Compound, Symmetry, Case, Method, Remark, Result, experiment
SnPb₂Se₂Te, "I4mm, #107", -1.5% [100] uniaxial strain, PBEsol, -, volume 29.4 Å³/atom, -
CaF2-type In₂Pt, -, -, PBE+SOC, -, density of states within about 0.2 eV of the Fermi level 0.405 states/eV per atom; mean Fermi velocity 10.44 10⁵ m/s, -
SrPbSn2O6, Amm2, -, MACE-MPA-0 (machine-learned potential), -, lowest optical phonon at the zone centre (negative if imaginary) 56.75 cm⁻¹, -
zinc tin trioxide, "C2/m, #12", -, rigid-ion Morse (force field), without LO-TO splitting, highest zone-center phonon 786 cm-1, -
AsGa₃N₂Sb₂, "Cm, #8", -, MACE-MPA-0 (machine-learned potential), -, lowest optical phonon at the zone centre (negative if imaginary) 35.18 cm⁻¹, -
strontium aluminum tantalate, "I4/m, #87", -, PBEsol, -, static dielectric constant 24.8, "SrAl0.5Ta0.5O3 (alloy, cubic perovskite, Fm-3m): static permittivity = 11.8 (90 K, at 10 kHz)"
ZnPtSi, "P6̄2m, #189", under an applied pressure of 3 GPa, PBEsol, -, density of states within about 0.2 eV of the Fermi level 0.279 states/eV per atom, -
VTaTi₂O₈, "Pmm2, #25", strained +3% in shear between [100] and [001], PBEsol, -, density of states within about 0.4 eV of the Fermi level 0.305 states/eV per atom; spin polarisation near the Fermi level 51.31 %; largest spin moment on one atom 1.300 μB; energy relative to the unstrained cell 2.031 meV/atom; shear stress 1.264 GPa, -
PdPtSi, "F4̄3m, #216", -, PET-MAD-S 1.6 (machine-learned potential), -, shear modulus (Hill average) 53.74 GPa; Young's modulus (Hill average) 146.3 GPa; elastic constant C11 242.5 GPa; elastic constant C12 141.7 GPa; elastic constant C44 56.09 GPa, -
SrRu2FeSn6, Cmcm, -, PBE, -, magnetic moment 0.12 μB/atom, -
C15 YFe2, Fd-3m, -3% biaxial strain in the (111) plane, PBE, doubtful, energy relative to the unstrained cell 16.88 meV/atom, -
GaBiSb₂Te₆, "R3m, #160", -, r2SCAN+D3(BJ), -, formation energy -0.17 eV/atom, -